Computed values

When InRuNiMg (F-43m, No. 216) is calculated with r²SCAN, the CIELAB lightness L* is 78, the color coordinate a* is 1, the b* value is 4 and the chroma in the CIE L*a*b* colour space is 5. When GaRu3Ti4 (P4/mmm, No. 123) is calculated with r²SCAN, the CIELAB lightness L* is 80, the color coordinate a* is 1, the b* value is -2 and the chroma in the CIE L*a*b* colour space is 2. We ran r²SCAN on Zn2CuSc (F-43m, No. 216) and found that its CIELAB lightness L* is 74, its color coordinate a* is 12, its b* value is 12 and its chroma in the CIE L*a*b* colour space is 17. We ran r²SCAN on PtRh3W (P-1, No. 2) and found that its CIELAB lightness L* is 87, its color coordinate a* is 0.00, its b* value is 1 and its chroma in the CIE L*a*b* colour space is 1. We ran r²SCAN on Ba4CaSn3O12 (Im-3m) and found that its CIELAB lightness L* is 29, its color coordinate a* is 0.00, its b* value is -9 and its chroma in the CIE L*a*b* colour space is 9. We ran r²SCAN on Zn9Cu2Sr (I41/amd, No. 141) and found that its CIELAB lightness L* is 86, its color coordinate a* is -2, its b* value is -1 and its chroma in the CIE L*a*b* colour space is 2. We ran r²SCAN on CeRuAl (Pnma) and found that its CIELAB lightness L* is 81, its color coordinate a* is 0.00, its b* value is -1 and its chroma in the CIE L*a*b* colour space is 1. We ran r²SCAN on Sn5Al2Ca5 (C2/m, No. 12) and found that its CIELAB lightness L* is 79, its color coordinate a* is -1, its b* value is -2 and its chroma in the CIE L*a*b* colour space is 2.